DFT results

Compound  Theory  Hirshfeld charge on the Ru in the first reactant [e]  Cl-H distance (reacting bond in the second reactant) [Å]  Cl-H Mayer bond order (reacting bond in the second reactant)  Hirshfeld charge on the Cl in the second reactant [e]
bimolecular oxidative-addition reaction between Ru(PF3)4(g) and HCl(g) producing RuHCl(PF3)4(g)  ωB97X-D3(BJ)  -0.05  1.28  0.99  -0.13